Simulation summary

At the LAK on r²SCAN geometries level, an O atom (bonded to 2 Ga and 1 Zn; 3.20 Å from the defect) at interstitial H (charge -1; as a hydroxyl; nearest metals Zn at 2.4 Å, Zn at 2.4 Å, Zn at 2.7 Å, Zn at 2.9 Å and Ga at 3.3 Å) in amorphous Ga-Zn oxide (Ga:Zn = 1:2) (remark: such values missed their lab check; a learned potential made the glass; metals trap two of the electrons, and in HSE06 such forms are almost never as stable as charge +1; includes a lasting rearrangement of the glass) shows a quadrupole coupling C_Q of ¹⁷O of 5.00 MHz.

According to LAK on r²SCAN geometries, an O atom (bonded to 2 Ga and 1 Zn at 1.81 to 1.93 Å) in amorphous ternary oxide containing gallium and zinc in a mole ratio of 1 to 1 (undefected host, quenched structure no. 7) (remark: such values missed their lab check; a learned potential made the glass) has a quadrupole coupling C_Q of ¹⁷O of 4.73 MHz.

At the HSE06 on r²SCAN geometries level, an O atom (bonded to 3 Ga; 3.29 Å from the defect) at interstitial H (charge +1; as a hydroxyl; nearest metals Ga at 2.5 Å, Ga at 2.6 Å, In at 2.8 Å, Ga at 2.8 Å and In at 2.9 Å) in amorphous ternary oxide containing indium and gallium in a mole ratio of 1 to 5 (remark: such values missed their lab check; a learned potential made the glass) shows a quadrupole coupling C_Q of ¹⁷O of 5.67 MHz.

According to LAK on r²SCAN geometries, an O atom (bonded to 4 In at 2.16 to 2.43 Å) in amorphous In-Zn oxide (In:Zn = 5:1) (defect-free, quenched sample 4) (remark: such values missed their lab check; a learned potential made the glass) has a quadrupole coupling C_Q of ¹⁷O of 2.03 MHz.

According to DFT (r2SCAN), an O atom (bonded to 1 In and 2 Ga; 2.69 Å from the defect) at interstitial H (charge -1; as H on metal; nearest metals In at 1.8 Å, Ga at 1.9 Å, Ga at 2.6 Å, In at 2.7 Å and Ga at 3.2 Å) in amorphous ternary oxide containing indium and gallium in a mole ratio of 1 to 2 (remark: such values missed their lab check; a learned potential made the glass; usually not the lowest form at this charge) has a quadrupole coupling C_Q of ¹⁷O of 5.28 MHz and a field-gradient asymmetry η of 0.39.

According to DFT (r2SCAN), an O atom (bonded to 2 In and 1 Ga; 3.20 Å from the defect) at interstitial H (charge -1; as H on metal; nearest metals In at 1.9 Å, In at 2.0 Å, In at 2.3 Å, Ga at 3.2 Å and In at 3.3 Å) in amorphous In-Ga oxide (In:Ga = 2:1) (remark: such values missed their lab check; a learned potential made the glass; usually not the lowest form at this charge) has a quadrupole coupling C_Q of ¹⁷O of 5.65 MHz and a field-gradient asymmetry η of 0.32.

According to LAK on r²SCAN geometries, an O atom (bonded to 3 In and 1 Zn at 1.98 to 2.22 Å) in amorphous ternary oxide containing indium and zinc in a mole ratio of 2 to 1 (undefected host, quenched structure no. 8) (remark: such values missed their lab check; a learned potential made the glass) has a quadrupole coupling C_Q of ¹⁷O of -2.01 MHz.

At the r²SCAN with semicore states level, an O atom (bonded to 4 Ga at 1.85 to 2.25 Å) in amorphous Ga-Zn oxide (Ga:Zn = 2:1) (defect-free, quenched sample 4) (remark: such values missed their lab check; a learned potential made the glass; the sign means little, as η is near 1) shows a quadrupole coupling C_Q of ¹⁷O of -2.40 MHz.

At the HSE06 on r²SCAN geometries level, an O atom (bonded to 1 In and 2 Ga; 3.31 Å from the defect) at interstitial H (charge -1; as a hydroxyl; nearest metals In at 2.3 Å, Ga at 2.5 Å, Ga at 2.6 Å, Ga at 2.7 Å and Zn at 3.0 Å) in a-In–Ga–Zn–O with cation ratio In:Ga:Zn = 2:3:1 (remark: such values missed their lab check; a learned potential made the glass; metals trap two of the electrons, and in HSE06 such forms are almost never as stable as charge +1; includes a lasting rearrangement of the glass) shows a quadrupole coupling C_Q of ¹⁷O of 5.99 MHz.

At the LAK on r²SCAN geometries level, an O atom (bonded to 2 In and 2 Zn; 3.95 Å from the defect) at an O vacancy (charge +2; the missing O was bonded to 3 In; nearest metals In at 2.1 Å, In at 2.3 Å, In at 2.4 Å, In at 3.0 Å and In at 3.2 Å) in a-In–Ga–Zn–O with cation ratio In:Ga:Zn = 5:1:6 (remark: such values missed their lab check; a learned potential made the glass) shows a quadrupole coupling C_Q of ¹⁷O of 5.67 MHz.

According to HSE06 on r²SCAN geometries, an O atom (of a hydroxyl; neighbours In at 2.14 Å (which has 6 O), In at 2.24 Å (6 O); H at 0.982 Å; 0.98 Å from the defect) at interstitial H (charge -1; as a hydroxyl; nearest metals In at 2.6 Å, In at 2.6 Å, In at 2.7 Å, In at 2.7 Å and In at 3.1 Å) in amorphous In-Ga oxide (In:Ga = 3:1) (remark: such values missed their lab check; a learned potential made the glass; metals trap two of the electrons, and in HSE06 such forms are almost never as stable as charge +1; includes a lasting rearrangement of the glass) has a quadrupole coupling C_Q of ¹⁷O of 6.11 MHz and a field-gradient asymmetry η of 0.66.

According to LAK on r²SCAN geometries, an O atom (bonded to 2 In and 2 Ga at 1.90 to 2.54 Å) in a-In–Ga–Zn–O with cation ratio In:Ga:Zn = 3:2:1 (undefected host, quenched structure no. 7) (remark: such values missed their lab check; a learned potential made the glass) has a quadrupole coupling C_Q of ¹⁷O of -2.75 MHz.

At the HSE06 on r²SCAN geometries level, an O atom (bonded to 3 Ga; 3.89 Å from the defect) at an O vacancy holding one H (charge +1; as H on metal; the missing O was bonded to 3 Ga; nearest metals Ga at 2.0 Å, Ga at 2.0 Å, Ga at 2.2 Å, Ga at 3.1 Å and Ga at 3.3 Å) in amorphous Ga₂O₃ (remark: such values missed their lab check; a learned potential made the glass) shows a quadrupole coupling C_Q of ¹⁷O of 6.63 MHz.

According to LAK on r²SCAN geometries, an O atom (bonded to 1 In, 1 Ga and 2 Zn; 2.70 Å from the defect) at interstitial H (charge -1; as H on metal; nearest metals Zn at 1.7 Å, Ga at 1.9 Å, Ga at 2.8 Å, In at 2.8 Å and Zn at 2.9 Å) in amorphous In-Ga-Zn oxide (In:Ga:Zn = 1:3:6) (remark: such values missed their lab check; a learned potential made the glass; usually not the lowest form at this charge) has a quadrupole coupling C_Q of ¹⁷O of 1.70 MHz.

At the r²SCAN with semicore states level, an O atom (bonded to 2 In, 1 Ga and 1 Zn at 1.92 to 2.22 Å) in a-In–Ga–Zn–O with cation ratio In:Ga:Zn = 2:1:2 (undefected host, quenched structure no. 7) (remark: such values missed their lab check; a learned potential made the glass) shows a quadrupole coupling C_Q of ¹⁷O of -2.45 MHz.

According to LAK on r²SCAN geometries, an O atom (bonded to 2 In and 2 Zn; 3.30 Å from the defect) at an O vacancy (charge 0; the missing O was bonded to 1 In and 2 Zn; nearest metals Zn at 1.6 Å, Zn at 1.6 Å, In at 1.9 Å, Zn at 3.3 Å and Zn at 3.4 Å) in amorphous ternary oxide containing indium and zinc in a mole ratio of 1 to 2 (remark: such values missed their lab check; a learned potential made the glass) has a quadrupole coupling C_Q of ¹⁷O of -2.30 MHz.